Calculations on RbPd2O3 (R-3m) (at 600 K) with DFT (r2SCAN) yield a phonon frequency below which 50% of the heat is carried of 106 cm^-1 and a phonon frequency below which 90% of the heat is carried of 277 cm^-1.
Calculations on tetragonal ordered Cd0.5Zn0.5Se (P-4m2) with r²SCAN + spin-orbit coupling yield an intrinsic a-axis thermopower at 900 K of -510 μV K⁻¹ and a thermopower S (undoped, c direction, 900 K) of -522 μV K⁻¹.
Calculations on cubic MnNbF6 (Fm-3m) with hybrid DFT (HSE06) yield a high-frequency relative permittivity of 2.10, a RI of 1.45, a linear birefringence of 0.000, an optical reflectivity at photon energies below Eg of 0.034 and a high-frequency polarizability α∞ of 8.80 Å³ per formula unit.
With r²SCAN + spin-orbit coupling, we obtain for Hg3BeTe4 (I-42m) (remark: The undoped crystal's own electrons and holes change the coefficient by 10 μV/K or more up to 10¹⁹ per cm³ at 600 K and up to 10¹⁹ at 900 K, and the second set's often at heavier doping and lower temperature too. Those values, of which some even have their sign reversed, hang on the gap, and on giving electrons and holes the same relaxation time. r2SCAN usually makes a gap too narrow. HSE06 gives these bands a gap of 0.60 eV) an intrinsic carrier conc. (T = 300 K) of 1.3e+16 per cm³, an intrinsic carrier conc. (T = 600 K) of 4.3e+17 per cm³ and an intrinsic carrier conc. (T = 900 K) of 2e+18 per cm³.